Formula & Symmetry & Theory & Remark & ΔE relative to the pyrite structure [meV/atom] \\
\hline
RhSe₂ & P3̄m1 & PET-OMAD-S (machine-learned potential) & doubtful: it includes the strain energy of another functional's geometry & 71.58 \\